First-principles data

1. Sr3Bi2S4Te2 (R-3m): r²SCAN+D4 hole mass (harmonic mean over directions) 1.002 m_e
2. monoclinic K2CdCl4 (C2/m): GGA-PBEsol (remark: doubtful) hole mass (harmonic mean over directions) 1.378 m_e
3. ilmenite-type zinc metastannate (R-3), -2% uniaxial strain along [0001]: mBJ (remark: doubtful) hole mass (harmonic mean over directions) 2.931 m_e
4. orthorhombic C3H20N4Se10 (Fmm2), on the lattice of C3H20N4S10: r²SCAN+D3(BJ) (remark: doubtful) hole mass (harmonic mean over directions) 2.091 m_e